{"compound": "I-4 Ni3P(100) on P-4m2 AlInAs2(100) [zincblende (110)]", "method": "r2SCAN+rVV10", "shortest interatomic distance across the interface [angstrom]": 2.30, "interfacial dipole [eV]": 0.25}
{"compound": "largely disordered Ir₃Tl/ZrO₂ interface", "method": "r²SCAN", "remark": "a learned potential made the glass", "vacuum work function of the electrode cleaved from the insulator [eV]": 4.462, "unrelaxed W_sep [J/m²]": 0.936}
{"compound": "AlInAs₂(112) [zincblende (110)]/InGaP₂(112) [zincblende (110)] stack, fit 2", "method": "r2SCAN+rVV10", "ideal work of adhesion [J/m²]": 1.77, "shortest interatomic distance across the interface [angstrom]": 2.37, "interfacial dipole [eV]": -0.08}
{"compound": "Ir(001) on Ti-ended TiB2(0001) (aluminium diboride structure)", "method": "r2SCAN+rVV10", "separation work [J/m²]": 7.39, "work of adhesion (limited to the metal's work of cohesion) [J/m²]": 7.11, "Young's contact angle [deg]": 0, "interlayer distance at the interface [angstrom]": 2.08}
{"compound": "Pm-3m RbMnF3(100) on P3121 Te(10-10)", "method": "r2SCAN+rVV10", "ideal work of separation (W_sep) [J/m²]": 0.35, "shortest interatomic distance across the interface [angstrom]": 2.87, "interfacial dipole [eV]": 0.15}
{"compound": "Re(0001) contact to PdS₂(001)", "method": "r2SCAN+rVV10 with HSE06 band edges", "remark": "this method failed a lab check: a barrier's change between two metals on one substrate", "barrier height ΦBn [eV]": 0.53, "barrier height ΦBp [eV]": 0.37}
{"compound": "Aem2 Ta3S2(010) on P63mc AlN(11-20)", "method": "r2SCAN+rVV10", "remark": "this method failed a lab check: work of separation", "ideal work of separation (W_sep) [J/m²]": 0.36}
{"compound": "MoS2 on MoTeSe", "method": "HSE06 with r2SCAN's spin-orbit shift", "calculated bandgap of MoTeSe [eV]": 1.592, "calculated bandgap of MoS₂ [eV]": 2.074}
{"compound": "Ti₃Rh₅ on AlAs(110)", "method": "r²SCAN", "interfacial energy γ [J/m²]": 0.80}
{"compound": "1L-WS₂ in contact with PtTe", "method": "r2SCAN+rVV10 with HSE06 band edges", "remark": "this method failed a lab check: a barrier's change between two contacts, against spectra", "barrier height ΦBn [eV]": 1.018, "barrier height ΦBp [eV]": 1.049}
{"compound": "1L-GaS in contact with W(100)", "method": "r2SCAN+rVV10", "remark": "the sheet didn't stay whole", "unrelaxed work of adhesion [J/m²]": 4.643, "equilibrium interlayer distance deq [angstrom]": 1.845, "contact work function [eV]": 4.219, "change in vacuum level upon adsorption of the 2D material [eV]": 0.915}
{"compound": "R-3m Ti8C5(0001) on R3m MoS2(0001)", "method": "r2SCAN+rVV10", "remark": "this method failed a lab check: work of separation", "ideal work of separation (W_sep) [J/m²]": 3.29}
{"compound": "a-SiO₂/largely crystalline HfO₂ stack with a dipole layer of 75% Lu/25% Rb oxide", "method": "r2SCAN with HSE06's opening", "remark": "a learned potential made the glass", "calculated slab band gap [eV]": 4.808}
{"compound": "Cmcm CaPtO3(110) on P2/c ScNbO4(110)", "method": "r2SCAN+rVV10", "ideal work of separation (W_sep) [J/m²]": 2.76, "shortest interatomic distance across the interface [angstrom]": 1.97, "interfacial dipole [eV]": 0.10}
{"compound": "LaTe(100)/TaB₂(10-12) stack", "method": "r2SCAN+rVV10", "ideal work of separation (W_sep) [J/m²]": 2.10, "shortest interatomic distance across the interface [angstrom]": 2.94, "ΔΦ (LaTe relative to TaB₂) [eV]": -1.00}
{"compound": "TiPt8 on c-BN(110)", "method": "r²SCAN", "interfacial energy γ [J/m²]": 3.30}